DFT results

Sc4CoIr2 [#166] by r2SCAN meta-GGA -> DOS at the Fermi level 0.56 per eV per atom
Y2PtSb [Amm2] by r²SCAN+rVV10 -> DOS at EF with SOC 0.38 per eV per atom